Formula, Case, Functional, Remark, "F 1s BE (vs. E_vac of the adsorbate-free surface, one-point calibration to experiment) [eV]"
clean (-111)-oriented monoclinic HfO2 surface, "F atom (bonded to Cl, and to Hf of the surface; F-Cl 1.85 Å, F-surface Hf 2.29 Å) of intact adsorbed ClF3, coverage 0.76 per nm²", r2SCAN ΔSCF on r2SCAN+rVV10 geometries, "its lab check passed, but had no case like this; at best metastable, as a reacted form is lower; less sure, as electrons probably drifted into a level that the hole pulls down", 690.32